Computed values

1. VCo3Al2 (P4/mmm): HSE06 mean density of states in a window of roughly ±0.2 eV centred on EF 0.269 states/eV per atom, spin polarization near the Fermi level 34.54 %, maximum site-projected spin moment 1.524 Bohr magnetons
2. Sc2S2Te (Immm): TASK theoretical direct band gap 1.960 eV
3. RuIrGa2 (Fm-3m): TM mean density of states in a window of roughly ±0.2 eV centred on EF 0.309 states/eV per atom
4. NaTbO2 (I4_1/amd), biaxially strained by -1% in the (001) plane: PBEsol+SOC net spin moment 1.5 μB per atom
5. Be2CdZn2S5 (R3m), under 12 GPa pressure: PBEsol V/N 16 A^3/atom
6. Ba2H3Br (P-3m1): BLYP softest optical mode frequency at q = 0 (negative if unstable) 62.47 cm⁻¹, mean clamped-ion dielectric constant 3.907, mean long-wavelength refractive index 1.977, extraordinary minus ordinary refractive index -0.097
7. TiPd2 (I4/mmm), -3% [001] uniaxial strain, lateral dimensions fixed: PBEsol theoretical E_gap 0.0 eV
8. InGa5N3As3 (P3m1): HSE06 mean density of states in a window of roughly ±0.4 eV centred on EF 0.088 states/eV per atom
9. Ti2Ru3RhAl2 (I-4m2): AM05 V/N 14 A^3/atom
10. CdHg2In3Sb3Te3 (Cm): HSE06 theoretical E_gap 0.4 eV
11. Sc2S2Se (Immm), +2% [001] uniaxial strain, lateral dimensions fixed: TASK theoretical direct band gap 2.450 eV
12. Ga3AlP4 (P-4m2), -1.5% biaxial strain in the (001) plane: GFN1-xTB (tight binding) elastic strain energy 3.332 meV per atom, half-trace of the in-plane stress tensor (compression negative) -1.638 GPa